Computed values

In4GaN5(100) slab (Imm2), film thickness 6.9 Å
functional: PET-OMAD-S+D3(BJ) (machine-learned potential)
specific surface energy: 1.81 J/m²

BaLaSi2 (Cmcm)
functional: r2SCAN
mean density of states in a window of roughly ±0.4 eV centred on EF: 0.650 states/eV per atom

LaPtAuGa2(110) slab (P4/nmm), film thickness 6.6 Å
functional: PBEsol
specific surface energy: 1.26 J/m²

Ga5N2P3 (Imm2)
functional: MACE-MPA-0 (machine-learned potential)
remark: without LO-TO splitting
highest Γ-point phonon frequency: 450 cm^-1

FeRh2In(110) slab (Fm-3m), film thickness 8.7 Å
functional: rMS-RPBEl
magnetization M: 1.10 μB/atom

ZrTiN (Pmmn)
functional: optB86b-vdW
mean density of states in a window of roughly ±0.2 eV centred on EF: 0.777 states/eV per atom

Ba2Se3(010) slab (P-1), film thickness 14.7 Å
functional: r2SCAN
E_vac − E_VBM: 3.65 eV

IrCoNi2Al4 (R-3m), Co_Ni^{0}, supercell size: 32 atoms
functional: PBEsol
mean density of states in a window of roughly ±0.4 eV centred on EF: 0.513 states/eV per atom
spin polarization near the Fermi level: -7.09 %
total spin magnetic moment of the cell: 3.763 Bohr magnetons
maximum local spin moment: 0.537 Bohr magnetons

ZrPd7As2(100) slab (I4/mmm), film thickness 8.1 Å
functional: r2SCAN
mean density of states in a window of roughly ±0.2 eV centred on EF: 0.453 states/eV per atom

NaLiS2 (I-4m2)
functional: r2SCAN
calculated energy band gap: 1.75 eV

Hf2TiSe4Te2 (C2/m), sheet, 1 layer
functional: optB86b-vdW
mean density of states in a window of roughly ±0.2 eV centred on EF: 0.284 states/eV per atom

MnWIr6 (P-6m2)
functional: HSE06
remark: not the ground state
E_f: -0.31 eV/atom

TaFe2Sn (Fm-3m), Sb_Sn, sublattice concentration 1/8
functional: PBEsol
remark: not the ground state
mean density of states in a window of roughly ±0.4 eV centred on EF: 0.673 states/eV per atom
spin polarization near the Fermi level: 59.48 %
total spin magnetic moment of the cell: 9.066 Bohr magnetons
maximum local spin moment: 0.869 Bohr magnetons

MgVI4 (R-3m), Li_Mg, sublattice concentration 1/4
functional: rVV10
total spin magnetic moment of the cell: 11.01 Bohr magnetons
maximum local spin moment: 2.646 Bohr magnetons

TiMoCN (P63mc), S_N, sublattice concentration 1/8
functional: LDA
remark: doubtful: it includes the strain energy of another functional's geometry
substitutional energy: 1.20 eV

L12 trinickel silicide, Au_Si, sublattice concentration 1/8
functional: r2SCAN
unit-cell edge length a: 3.492 angstrom
⟨d⟩ from the doped site to its 12 NNs: 2.556 angstrom
volume change per atom: 2.385 %

Pd2Cu7(11-20) slab (P-31m), film thickness 6.8 Å
functional: r2SCAN
specific surface energy: 1.72 J/m²

Zr2FePtSb2 (I-42d), Fe_i^{0}, 24-site supercell, all Δμ = 0 relative to the elemental phases
functional: LDA
remark: doubtful: it includes the strain energy of another functional's geometry
E_f: 1.67 eV

Y3IrNi2Al3 (P-62m)
functional: r2SCAN
volume per atom: 18.6 Å³ per atom

Al2SiTe (I-42d)
functional: mBEEF
remark: doubtful: it includes the strain energy of another functional's geometry
E_f: -0.24 eV/atom

tetragonal calcium tungsten oxide
functional: optPBE-vdW
calculated largest Eg near the Fermi energy: 4.301 eV
calculated HOMO-LUMO gap: 4.301 eV

K2HOBr(100) slab (P21/m), film thickness 6.3 Å
functional: HISS+SOC
E_vac − E_VBM: 6.10 eV

Mg3Pb4S7 (R-3m), V_Pb^{0} (site 2 of 2), supercell size: 42 atoms
functional: HSE06
calculated largest Eg near the Fermi energy: 0.821 eV
calculated HOMO-LUMO gap: 0.000 eV

MoRu6Al5 (Immm), (001) surface, 6.3 Å film
functional: r2SCAN
average nearest-neighbor distance: 2.562 angstrom
film thickness (nucleus to nucleus): 4.257 angstrom
closest atom–atom distance: 2.547 angstrom